{"formula": "α-cristobalite SiO2(101) with 4.9 Cl per nm²", "case": "one impact of a neutral 25 eV Ar atom, incident along the normal, on a line that passes 1.52 Å from Cl 1.5 Å above the top and 1.48 Å from Si 0.5 Å below the top, slab at 0 K, at the moment of the greatest force on the projectile", "xc": "r²SCAN molecular dynamics", "remark": "one trajectory, not a mean", "force on the bombarding species [eV/Å]": 14.7, "separation between the projectile and its nearest Cl neighbour [Å]": 1.95, "vertical distance of the projectile below the host's top atom (negative above it) [Å]": -2.33, "kinetic energy E_kin of the bombarding particle [eV]": 16.11}
{"formula": "Br-terminated Si(100)-(2×1) (one Br per dimer atom)", "case": "one impact of a neutral 25 eV Xe atom, normal incidence at 0 K, aimed 0.1 Å off the highest Si, the path missing an Br 2.1 Å above the top by 0.77 Å and a top-level Si by 0.10 Å, when the force on the projectile is largest", "xc": "r²SCAN molecular dynamics", "remark": "one trajectory, not a mean", "force on the bombarding species [eV/Å]": 25.0, "separation between the projectile and its nearest Br neighbour [Å]": 2.03, "vertical distance of the projectile below the host's top atom (negative above it) [Å]": -3.60, "kinetic energy E_kin of the bombarding particle [eV]": 9.59}
{"formula": "reconstructed bare β-Si3N4(0001)", "case": "one impact of a neutral 25 eV Ar atom, at normal incidence, lateral offsets 1.78 Å from N (0.8 Å down from the top) and 0.46 Å from Si (1.9 Å down from the top), surface at 0 K, at F_max on the projectile", "xc": "r²SCAN molecular dynamics", "remark": "one trajectory, not a mean", "force on the bombarding species [eV/Å]": 36.3, "separation between the projectile and its nearest Si neighbour [Å]": 1.58, "vertical distance of the projectile below the host's top atom (negative above it) [Å]": 0.56, "kinetic energy E_kin of the bombarding particle [eV]": 6.58}